Simulation summary

SrCa2P2 [P-3m1] | HSE | computed band gap 2.35 eV
LaCu2Ga [R-3m] | r²SCAN | lowest optical phonon at the zone centre (negative if imaginary) 70.85 cm⁻¹
Al2SeS [Cm] | r2SCAN+D3(BJ) | volume 24.2 Å³ per atom
Rb2TiF4Cl2 [C2/m] | GGA-PBEsol | bulk modulus 17 GPa
La3Y2Si2O12 [C2/m] | GGA-PBEsol | formation energy -3.21 eV per atom
LuAuO2 [P63/mmc] | MACE-MPA-0 (machine-learned potential) (remark: without LO-TO splitting) | highest zone-center phonon frequency 663 cm⁻¹
BaCdOPo [P6_3mc] | r2SCAN+rVV10 | formation energy -1.63 eV per atom
AlHfPd2 [P4/mmm], cell parameters taken from MgHfPd2 | HSEsol | computed band gap 0.00 eV [measured: unstrained AlHfPd2 (L2_1, Fm-3m): band gap 0 eV (a metal, no gap)]